DFT results

We ran GGA-PBEsol on a S substitutional on N (next to 6 Zr) in Hf2Zr2CN3 in R3m (substitution level 1/12) (remark: doubtful) and found that its substitution energy is 1.9 eV.
When a K substitutional on Cs in rock-salt cesium chloride in Fm-3m (substitution level 1/16) is calculated with SevenNet-0 (machine-learned potential), the substitution energy is 0.0 eV.
When a Lu substitutional on Ba in tetragonal barium peroxide (substitution level 1/8) is calculated with SevenNet-l3i5 (machine-learned potential), the substitution energy is -1.5 eV.
When B at a substitutional site in germanium (Ge) (substitution level 1/54) is calculated with r²SCAN+rVV10 (remark: doubtful: it includes the strain energy of another functional's geometry), the substitution energy is 0.7 eV.
We ran GGA-PBEsol on a P substitutional on Sb in Al3InSb4 in P-43m (substitution level 1/16) (remark: doubtful) and found that its substitution energy is -0.5 eV.
When a S substitutional on P (next to 1 Ga and 3 In) in In3Ga3P2As4 in Pm (substitution level 1/4) is calculated with GGA-PBEsol (remark: doubtful), the substitution energy is -0.1 eV.
When an In substitutional on Pb in Ta6SnPb in Pm-3 (substitution level 1/4) is calculated with GGA-PBE (remark: doubtful: it includes the strain energy of another functional's geometry), the substitution energy is -0.6 eV.
We ran rev-vdW-DF2 on a Sn substitutional on Sc in Ge2Sc2Te5 in P-3m1 (substitution level 1/8) and found that its substitution energy is 2.5 eV.